First-principles data

Within r2SCAN, Pd6SbTe2 (space group I4mm) is found to have a V/N of 19.2 A^3/atom.